Computed values

| crystal | space group | system | theory | remark | result |
|---|---|---|---|---|---|
| the gas-phase dissociative electron attachment e⁻ + InCl2(PH3) → InCl(PH3) + Cl⁻ | - | - | CCSD(T)//ωB97X-D3(BJ) | not checked against measurements | thermochemical threshold energy at 0 K -1.49 eV |
| asymmetric 43.2° grain boundary (5 -8 4)/(-10 -2 1) (Σ35) in CsCl-type RhAl | - | - | PBEsol | not checked against measurements | grain boundary energy 1.69 J/m² |
| InP (space group F-43m) doped with 6.1×10²⁰ cm⁻³ Si occupying 3.12% of the P sublattice | - | periodic array of neutral dopants, at the undoped r2SCAN+rVV10 lattice, no spin-orbit coupling | LAK on r2SCAN geometries | not checked against measurements | dopant scattering potential for holes (rms matrix element times cell volume, between states 0.53 Å⁻¹ apart and 0.23 eV from the band edge) 110 eV Å³ |
| amorphous In-Ga oxide (In:Ga = 1:1) | - | O atom (bonded to 3 In and 1 Ga; 3.72 Å from the defect) at interstitial H (charge +1; as a hydroxyl; nearest metals Ga at 2.4 Å, Ga at 2.5 Å, In at 2.5 Å, In at 2.6 Å and Ga at 3.1 Å) | r2SCAN | not checked against measurements; a learned potential made the glass; without the cell's charged background, about 0.2 eV higher per unit of positive charge; with the core hole its sign may differ | initial-state O 1s binding-energy shift (relative to its element's mean in the defect-free film) 0.73 eV; initial-state O 1s binding-energy shift (relative to the same atom without the defect) 0.24 eV |
| amorphous In-Ga-Zn oxide (In:Ga:Zn = 3:1:1) | - | Ga atom (bonded to 5 O; to 4 O without the defect; 3.63 Å from the defect) at an O vacancy holding one H (charge -1; as H on metal; the missing O was bonded to 2 In and 1 Ga; nearest metals Ga at 1.9 Å, In at 2.2 Å, In at 2.5 Å, In at 3.5 Å and In at 3.7 Å) | HSE06 on r2SCAN geometries | such values missed their lab check; a learned potential made the glass; it may ionize in a larger cell; metals trap two of the electrons, and in HSE06 such forms are almost never as stable as charge +1 | quadrupole coupling C_Q of ⁷¹Ga -10.7 MHz |
| β-Si₃N₄(0001) slab capped with 6.0 NH₂/nm² and 6.0 NH/nm² | - | etch step (*N)2(*NH)Si(SH) + HF(g) → (*N)2(*NH)SiF + H2S(g) (HF replacing SH), 1.50 nm² cell | transition-state theory on HSE06-D3(BJ)//r2SCAN+rVV10 with a CCSD(T) cluster correction | r2SCAN+rVV10 missed its lab check on barriers | log10 of the rate of crossing the barrier in s⁻¹ (from the gas at 1 Torr, per free site, 25 °C) -25.4; log10 of the rate of crossing the barrier in s⁻¹ (from the gas at 1 Torr, per free site, 250 °C) -13.4; log10 of the rate of crossing the barrier in s⁻¹ (from the gas at 1 Torr, per free site, 600 °C) -7.0; log10 of the rate constant of crossing the barrier in s⁻¹ (from the adsorbed state, 25 °C) -21.2; log10 of the rate constant of crossing the barrier in s⁻¹ (from the adsorbed state, 250 °C) -6.9; log10 of the rate constant of crossing the barrier in s⁻¹ (from the adsorbed state, 600 °C) 0.7 |
| gaseous Ni(PMe3) | - | name: (trimethylphosphine)nickel | ωB97M-V without VV10//ωB97X-D3(BJ) | a ground state's spin is unsure | dipole moment 1.13 D |
| MoSi₂(101̄1) surface reaction HCHO* → HCO* + H* (hexagonal crystal structure, Si-terminated slab) | - | - | harmonic transition-state theory on r2SCAN+rVV10//rev-vdW-DF2 | the same calculation in rev-vdW-DF2 missed its lab check on barriers | log10 of the forward rate constant in s⁻¹ (200 °C) 2.6; log10 of the forward rate constant in s⁻¹ (300 °C) 4.4; log10 of the forward rate constant in s⁻¹ (400 °C) 5.7; log10 of the backward rate constant in s⁻¹ (300 °C, per site at unit coverages) 5.2; log10 of the reaction probability per collision from the gas (300 °C) 0.0 |
| monoclinic HfO₂ | - | C on the O site (C(O)), on the O site with 3 Hf neighbours at a mean 2.08 Å, net spin 0 μB at charge +4 and 1 μB at charge +3, in a metastable form at charge +3 | HSE06 | it has rearranged away from the named sites; the host also self-traps holes; such values missed their lab check | emission width at 0 K (hole capture at charge +3) 0.63 eV |
| (110)-oriented tungsten with 4.7 × 10¹⁴ chlorine atoms/cm² added to its bare surface | - | recoil ejection of WCl from the surface, kick along the outward normal to the group WCl as a whole with ligands that it shared with its neighbours, which has 10 W-W, 1 W-Cl and 2 Cl-W bonds to the surface and whose W lies 1.83 Å below the highest atom, 0.85 nm² cell at 0 K, one trajectory after a recoil of 13.84 eV | r2SCAN molecular dynamics | - | magnetic moment within the WCl's atomic spheres (at 158.89 fs) 3.68 μB; magnetic moment within the WCl's atomic spheres (at 201.78 fs) 3.85 μB; magnetic moment within the WCl's atomic spheres (at 255.19 fs) 3.91 μB |
| addition reaction WOCl₄ + H₂O → W(OH)₂Cl₄ in the gas phase | - | - | PW6B95-D3(BJ)//ωB97X-D3(BJ) | not checked against measurements | reaction enthalpy at 298 K 6.7 kJ/mol |
| Pd₆LuNaO₈ | Pm3̄, #200 | r2SCAN structure | PBEsol | it has a gap, or nearly one, in some functional, so may be no metal | mean Fermi velocity 2.12 ×10⁵ m/s |
| gaseous AlMe2I | - | name: iododimethylaluminium | r2SCAN-D4//ωB97X-D3(BJ) | not checked against measurements | adiabatic electron affinity 0.71 eV; anion vertical detachment energy 1.59 eV |
| gaseous MoCl3(NEt2)⁺ | - | cation of: trichloro(diethylamido)molybdenum | ωB97M-V//ωB97X-D3(BJ) | - | ground-state spin multiplicity 2 |
| amorphous InGaZnO_x (In/Ga/Zn molar ratio 1/2/1) | - | Zn atom (neighbours O at 1.92, 1.94, 2.05 and 2.23 Å; nearest metal Zn at 2.90 Å; 2.14 Å from the defect) at an O vacancy (charge +1; the missing O was bonded to 1 In, 1 Ga and 1 Zn; nearest metals Ga at 1.9 Å, In at 2.1 Å, Zn at 2.1 Å, Zn at 3.4 Å and Ga at 3.5 Å) | LAK on r2SCAN geometries | a learned potential made the glass; this form is never the stable one in HSE06 | net s spin on the atom (in its PAW sphere) 0.005 electrons; net p spin on the atom (in its PAW sphere) 0.006 electrons; net d spin on the atom (in its PAW sphere) 0.006 electrons |
| YCp3 adsorbed on α-cristobalite SiO2(101) with 4.9 single silanols per nm² | - | coverage 0.61 per nm², intact | r2SCAN+rVV10 | - | shortest bond from adsorbate Y to surface O 2.48 Å; largest change in Y-C bond length on adsorption 0.102 Å; largest change in C-C bond length on adsorption 0.018 Å |
| gaseous Nb(NtBu)Cl | - | name: (tert-butylimido)chloroniobium | binary-encounter-Bethe (BEB) theory on Hartree-Fock orbitals with an ωB97M-V threshold | not checked against measurements; Hartree-Fock's electronic state may differ from DFT's | total electron-impact ionization cross section at 8 eV 0.180 Å²; total electron-impact ionization cross section at 10 eV 0.608 Å²; total electron-impact ionization cross section at 12 eV 1.33 Å²; total electron-impact ionization cross section at 15 eV 3.54 Å²; total electron-impact ionization cross section at 20 eV 8.21 Å²; total electron-impact ionization cross section at 30 eV 14.6 Å² |
| gas-phase dissociation Se(SiMe3)2⁻ → Se(SiMe3) + SiMe3⁻ | - | - | ωB97M-V//ωB97X-D3(BJ) | not checked against measurements; the ion is at best metastable | dissociation energy at 0 K 1.93 eV |
| hydrogenated amorphous Si network (H₁₂Si₁₀₈) in which 10% of the atoms are H | - | one NH3 molecule, at one cell's lowest site, centred 2.37 Å from the nearest atom of the undisturbed glass, closest contact N to Si 2.13 Å | rev-vdW-DF2 on r2SCAN+rVV10 geometries | not checked against measurements; a learned potential made the glass | solution energy (from the free gas, negative if bound) -0.14 eV |
| SiGe (F-43m) with Al on 6.25% of the Si sites (1.5×10²¹ cm⁻³) | - | ordered alloy, periodic array of neutral dopants, at the undoped r2SCAN lattice, no spin-orbit coupling | LAK on r2SCAN geometries | not checked against measurements | Fermi level below the valence band edge (undoped host with as many holes in jellium) 0.440 eV |
| the reaction SiH2I* → SiHI* + H* on Ru/Si-terminated CsCl-type RuSi(110) | - | - | RPBE//rev-vdW-DF2 | - | activation barrier from the adsorbed reactant 0.82 eV |
| TiN(111) + 1 ML O (next-layer N sites) + 1/3 ML H (on O) | - | dichlorobis(cyclopentadienyl)hafnium adsorbed, 0.93 nm² cell, gas at 10 Pa | transition-state theory on r2SCAN+rVV10 | not checked against measurements | log10 of the equilibrium fractional coverage by the intact molecule, ignoring reactions (250 °C) -4.6 |
| face-centred cubic rhodium (110) with a thin melt-quenched Rh₂O₃ cap layer | - | layer of 45 atoms per nm², mean of 2 samples, 123 Å² surface cell | r2SCAN + Boltzmann transport | this method missed its lab check; a learned potential made the layer | diffuseness 1 - p of electron scattering (share of drift momentum lost, 0 if specular) 0.901; added resistivity times thickness per surface of a thick film (averaged over current directions) 5.38 μΩ cm nm; added resistivity times thickness per surface of a thick film (current along [1-10]) 4.21 μΩ cm nm; added resistivity times thickness per surface of a thick film (current along [001]) 6.54 μΩ cm nm |
| La₁₀Si₈O₃ | P6/mmm, #191 | r2SCAN structure | r2SCAN | - | ballistic conductance per area (across the (0001) plane) 0.206 ×10¹⁵ S/m²; ballistic conductance per area (across the (10-10) plane) 0.191 ×10¹⁵ S/m²; ballistic conductance per area (across the (11-20) plane) 0.191 ×10¹⁵ S/m²; ballistic conductance per area (across the (10-11) plane) 0.215 ×10¹⁵ S/m² |
| phosphosilicate glass with one P to eight Si (modelled as Si32P4O74) | - | one H2 molecule, at one cell's lowest site, centred 3.02 Å from the nearest atom of the undisturbed glass, closest contact H to O 2.79 Å | r2SCAN on r2SCAN+rVV10 geometries | not checked against measurements; the glass is a bond-switching model | solution energy (from the free gas, negative if bound) -0.05 eV |
| hydroxylated monoclinic ZrO₂(1̄11) surface with a bridging OH density of 4.5 nm⁻² | - | reaction O-H* + O-Zr(C5H5)(NMe2)2* → (O)2Zr(C5H5)(NMe2)* + HNMe2 (later ligand exchange; following O-H* + ZrCp(NMe2)3 → O-Zr(C5H5)(NMe2)2* + HNMe2; the grafted Zr is bonded to two O of the surface), 1.33 nm² cell | HSE06-D3(BJ)//r2SCAN+rVV10 | r2SCAN+rVV10 missed its lab check on barriers; a higher saddle may lie on the way; may be largely strain | activation barrier 0.76 eV; reverse barrier (from the adsorbed products) 0.65 eV |
| cubic Y₂O₃ | Ia3̄, #206 | O self-interstitial (Oᵢ), charge -1, spin 1/2, about C1 symmetry, nucleus: Y with 7 O at 2.25 to 2.46 Å, 2.46 Å from the atom with the most spin | HSE06 | this charge is never the stable one; the isotropic part lacks core polarization | isotropic ⁸⁹Y hyperfine coupling a -0.43 MHz; axial ⁸⁹Y hyperfine coupling b (A∥ = a + 2b) -1.61 MHz |
| amorphous InGaZnO_x (In/Ga/Zn molar ratio 2/1/3) | - | 12 non-hydroxyl O atoms (those within 4 Å of the defect) at interstitial H (charge -1; as a hydroxyl; nearest metals Zn at 2.4 Å, Zn at 2.5 Å, In at 2.6 Å, In at 2.6 Å and In at 2.7 Å) | r2SCAN | not checked against measurements; a learned potential made the glass; metals trap two of the electrons, and in HSE06 such forms are almost never as stable as charge +1; includes a lasting rearrangement of the glass; without the cell's charged background, about 0.2 eV higher per unit of positive charge | mean initial-state O 1s binding-energy shift (relative to the same atoms without the defect) -0.07 eV |
| gas-phase reaction e + Ru(OH) → OH⁺ + Ru + 2e | - | - | PBE0-D3(BJ)//ωB97X-D3(BJ) | not checked against measurements; an atom's spin-orbit lowering may be too small | thermochemical threshold energy at 0 K 16.15 eV |
| tetragonal rutile SnO₂ | - | C on the O site (C(O)), charge -1, spin 1/2, about C2v symmetry, nucleus: Sn with 6 O at 2.03 to 2.07 Å, 4.85 Å from the atom with the most spin, mean of 4 alike | HSE06 | rough, as it's sensitive to the k-mesh; the isotropic part lacks core polarization | isotropic ¹¹⁹Sn hyperfine coupling a -24.1 MHz; axial ¹¹⁹Sn hyperfine coupling b (A∥ = a + 2b) -1.57 MHz |
| ZnGaInO₄ | P2/m, #10 | Zn-N pair (Zn(Ga)–N(O)), Ga and Zn ordered in rows, charge +3, spin 1/2, on the O site with 1 Ga and 3 In at a mean 2.15 Å, about C1 symmetry, nucleus: Ga with 5 O at 1.85 to 2.23 Å, 3.52 Å from the atom with the most spin | PBEsol on HSE06 geometries | - | quadrupole coupling eQVzz/h of ⁶⁹Ga 18.3 MHz; net spin on the atom (in its Voronoi cell) 0.001 electrons |
| amorphous oxide of In and Zn in the atomic ratio 1:3 | - | Zn atom (bonded to 4 O at 1.94 to 2.08 Å) (the higher in coupling of 2 such), defect-free, quenched sample 4 | r2SCAN with semicore states | such values missed their lab check; a learned potential made the glass | quadrupole coupling C_Q of ⁶⁷Zn 29.0 MHz |